First-principles data

At the rev-vdW-DF2 level, c-[C(CHC)CH(O)CHCHCHCH]* + O* → c-[C(CHC)CH(O)CHCCHCH]* + OH* on Ru(10-11) shows a d(C–H) at the transition state for the bond being cleaved of 1.53 Å, a hydrogen-oxygen distance in the activated complex (bond being formed) of 1.18 Å, a ν‡ (magnitude of the imaginary frequency, fixed slab) of 1349 1/cm, a total net Bader charge of the adsorbed species in the TS geometry of -2.15 e and a ΔZPE‡ (forward) of -0.16 eV.

At the rev-vdW-DF2 level, the reaction Mo((CH3)3CN)2(N(CH3)2)2* → Mo(CH3C(CH2)(CH3)N)((CH3)3CN)(N(CH3)2)2* + H* on Mo(110) precovered with 11.4 Si per nm² (1.75 nm² surface supercell) shows a d(C–H) at the transition state for the bond being cleaved of 1.38 Å, a ν‡ (magnitude of the imaginary frequency, fixed slab) of 1284 1/cm, a total net Bader charge of the adsorbed species in the TS geometry of -2.31 e and a ΔZPE‡ (forward) of -0.21 eV.